Computed values

SCAN0 predicts that Ru substituting for Zn in ZnO in F-43m (1 in 16) (remark: doubtful: the moment doesn't fit the electron count, so bands are partly filled on this k-mesh) has a theoretical widest gap near the Fermi level of 1.854 eV, a theoretical gap between filled and empty levels of 0.000 eV, a net spin moment of the cell of 4.25 μB and a largest spin moment on one atom of 3.336 μB. Experimentally, undoped ZnO (zinc blende, F-43m) has a band gap of 3.27 eV.
optB88-vdW gives an ultrathin sheet of MnTa$_{2}$F$_{12}$ a theoretical widest gap near the Fermi level of 2.763 eV and a theoretical gap between filled and empty levels of 2.763 eV.